wurtzite gallium nitride (P6₃mc), nitrogen–gallium divacancy (V(N)–V(Ga)), total spin moment of 2 μB in the +2 charge state and 1 μB in the +1 charge state by r2SCAN (remark: such barriers missed their lab check, and real ones can be far lower) => Marcus activation energy for electron capture by the defect in charge state +2 1.82 eV, classical hole capture barrier at charge +1 from the configuration coordinate diagram 0.00 eV, Eb (Marcus), hole capture, q = +1 0.00 eV
m-hafnium oxide, substitutional carbon impurity at the oxygen site, O site surrounded by 3 Hf atoms averaging 2.08 Å away, m_tot(q = +6) = 0 μB, m_tot(q = +5) = 1 μB by HISS (remark: it has rearranged away from the named sites; one charge is never the lowest (negative U); an unsure charge correction; other motions may carry the capture; such barriers missed their lab check, and real ones can be far lower) => Marcus activation energy for electron capture by the defect in charge state +6 0.18 eV
β-silicon nitride, substitutional manganese impurity at the silicon site, total spin moment of 4 μB in the -1 charge state and 5 μB in the -2 charge state by DD-r²SCAN (remark: such barriers missed their lab check, and real ones can be far lower) => Marcus activation energy for electron capture by the defect in charge state -1 2.41 eV, Eb (Marcus), hole capture, q = -2 1.65 eV
alpha-germanium, platinum substitutional, total spin moment of 0 μB in the 0 charge state and 1 μB in the -1 charge state by r2SCAN (remark: the spin is unsure; other motions may carry the capture; the carrier changes its orbital on the way; such barriers missed their lab check, and real ones can be far lower) => Eb (Marcus), hole capture, q = -1 0.57 eV
4H-silicon carbide (P6₃mc), substitutional chlorine impurity at the carbon site, at a hexagonal (h) C lattice site, total spin moment 0 μB in the +1 charge state and 1 μB in the 0 charge state by HSE06 (remark: the spin is unsure; a lower electronic state was found; the carrier changes its orbital on the way; such barriers missed their lab check, and real ones can be far lower) => Marcus activation energy for electron capture by the defect in charge state +1 0.00 eV, Eb (Marcus), hole capture, q = 0 1.43 eV
silicon-I, chlorine substitutional, total spin moment of 0 μB in the +1 charge state and 1 μB in the 0 charge state by HISS (remark: the spin is unsure; may be a broken-symmetry spin state; other motions may carry the capture; such barriers missed their lab check, and real ones can be far lower) => Marcus activation energy for electron capture by the defect in charge state +1 0.07 eV, Eb (Marcus), hole capture, q = 0 0.46 eV
monoclinic ZrO2 (P21/c), Os on Zr's site, net spin 0 μB at charge -2 and 1 μB at charge -3, in a metastable form at charge -2 by HISS (remark: a lower electronic state was found; one charge is never the lowest (negative U); one vibration describes it poorly; the host also self-traps holes; from an extrapolated curve; such barriers missed their lab check, and real ones can be far lower) => Eb (Marcus), hole capture, q = -3 0.70 eV
wurtzite aluminum nitride, substitutional germanium impurity at the nitrogen site, total spin moment of 0 μB in the +5 charge state and 1 μB in the +4 charge state by HSE06 (remark: one charge is never the lowest (negative U); an unsure charge correction; the carrier changes its orbital on the way; one vibration describes it poorly; such barriers missed their lab check, and real ones can be far lower) => Marcus activation energy for electron capture by the defect in charge state +5 0.93 eV, classical hole capture barrier at charge +4 from the configuration coordinate diagram 0.05 eV, Eb (Marcus), hole capture, q = +4 0.00 eV
β-gallium oxide, carbon interstitial, total spin moment of 0 μB in the +2 charge state and 1 μB in the +1 charge state by HSE06 (remark: one charge is never the lowest (negative U); the host also self-traps holes; from an extrapolated curve; such barriers missed their lab check, and real ones can be far lower) => Eb (Marcus), hole capture, q = +1 0.89 eV
cubic indium oxide, indium vacancy, In site in a shell of 6 O, mean radius 2.19 Å, charge states -1 and -2 with net moments of 0 μB and 1 μB respectively, the -1 state being metastable by HISS (remark: one charge is never the lowest (negative U); a lower electronic state was found; one vibration describes it poorly; the host also self-traps holes; from an extrapolated curve; such barriers missed their lab check, and real ones can be far lower) => Eb (Marcus), hole capture, q = -2 0.07 eV
zincblende boron arsenide, boron vacancy, total spin moment of 2 μB in the -1 charge state and 1 μB in the -2 charge state by DD-r²SCAN (remark: the spin is unsure; such barriers missed their lab check, and real ones can be far lower) => Marcus activation energy for electron capture by the defect in charge state -1 0.57 eV, Eb (Marcus), hole capture, q = -2 1.69 eV
alpha-quartz silica, hydrogen–gallium complex (Hᵢ–Ga(Si)), total spin moment of 1 μB in the +1 charge state and 0 μB in the 0 charge state by r2SCAN (remark: one charge would lose its carrier to a band; depends on the cell's size; from an extrapolated curve; such barriers missed their lab check, and real ones can be far lower) => Eb (Marcus), hole capture, q = 0 0.20 eV
zincblende SiGe, substitutional platinum impurity at the silicon site, ordered compound, not a random alloy, M_tot(q = +1) = 1 μB, M_tot(q = 0) = 2 μB by HISS (remark: the same atoms are lower as another defect; the spin is unsure; such barriers missed their lab check, and real ones can be far lower) => Marcus activation energy for electron capture by the defect in charge state +1 1.25 eV, Eb (Marcus), hole capture, q = 0 0.16 eV
α-Al2O3 (R-3c), P on O's site, net spin 0 μB at charge +7 and 1 μB at charge +6 by DD-r²SCAN (remark: it has rearranged away from the named sites; one charge is never the lowest (negative U); the same atoms are lower as another defect; an unsure charge correction; such barriers missed their lab check, and real ones can be far lower) => Marcus activation energy for electron capture by the defect in charge state +7 2.02 eV, classical hole capture barrier at charge +6 from the configuration coordinate diagram 0.81 eV, Eb (Marcus), hole capture, q = +6 0.94 eV